Task: estimate the HISS result for interstitial O near the interface of amorphous SiO2 on amorphous InGaZnO4 (model 2) (6.3 Å into the amorphous InGaZnO4 from interface 2, bonded to 1 Ga + 1 In + 1 Zn at charge +2, bonded to 1 Ga + 1 In + 1 Zn at charge -2) (remark: one site in one model; the defect moves or rebonds away from this site; not converged with the cell's size; its depth differs with its charge; the same calculation in HSE06 missed its lab check).
Answer: (0/-2) charge transition level above the VBM of amorphous InGaZnO4 2.24 eV

Q: What does HISS give for N on O's site near the interface of amorphous Al2O3 on amorphous InGaZnO4 (0.6 Å into the amorphous InGaZnO4 from interface 2) (remark: one site in one model; a metastable level in HSE06; includes a wider rearrangement of the stack; an unsure charge correction; the same calculation in HSE06 missed its lab check)?
A: The (+3/+2) charge transition level above the VBM of amorphous InGaZnO4 is 2.08 eV and the (+2/+1) charge transition level above the VBM of amorphous InGaZnO4 is 1.42 eV.

Q: What does HISS give for In on Hf's site near the interface of amorphous HfO2 on amorphous InGaZnO4 (2.1 Å into the amorphous HfO2 from interface 1, at a site bonded to 7 O) (remark: one site in one model; a metastable level in HSE06; involves a charge at which the stack's own anions bond to each other; the same calculation in HSE06 missed its lab check)?
A: The (+1/0) charge transition level above the VBM of amorphous InGaZnO4 is 2.55 eV.